| Compound | Case | Method | Remark | Result |
|---|---|---|---|---|
| O-precovered Ru(0001) (0.25 ML, hcp sites, 2×2) | C atom (in C7H9; bonded to 2 H and 2 C) of the adsorbed product of the step Ru(EtCp)2 → Ru(EtCp)* + EtCp*, surface coverage 0.99 nm⁻² | PBEsol ΔSCF on r²SCAN+rVV10 geometries | its lab check passed, but had no case like this; the product may have lower forms | Fermi-referenced C 1s XPS binding energy calibrated to a single measured peak 284.80 eV |
| am-SiO$_{2}$ with a surface concentration of 4.1 Si-CH$_{3}$ moieties per nm² | surface C atom (bonded to 3 H and Si; 0.7 Å below the surface's top heavy atom; one of 6 alike) | r²SCAN ΔSCF on r²SCAN+rVV10 geometries | its lab check passed, but had no case like this; one small patch, and a learned potential made the glass | E$_{B}$(C 1s) (E$_{vac}$ = 0, calibrated to one experimental line) 289.31 eV |
| bare Mo(110) | C atom (bonded to 3 H and N; one of 8 alike) of intact adsorbed Hf(NMe2)4, coverage 0.89 per nm² | PBEsol ΔSCF on r²SCAN+rVV10 geometries | its lab check passed, but had no case like this; the hole is probably overscreened in this small cell; a charge-transfer final state, so the main line may lie higher | Fermi-referenced C 1s XPS binding energy calibrated to a single measured peak 286.43 eV |
| OH-terminated amorphous Al$_{2}$O$_{3}$ (7.2 OH nm⁻²) | C atom (bonded to 3 H and C) of intact adsorbed RuCpEt(CO)2, surface coverage 0.90 nm⁻² | HSE06 ΔSCF on r²SCAN+rVV10 geometries | its lab check passed, but had no case like this; one small patch, and a learned potential made the glass; the surface is metastable, as it has a lower form | BE(C 1s) relative to E$_{vac}$ of the surface prior to adsorption (single-line experimental calibration) 289.84 eV |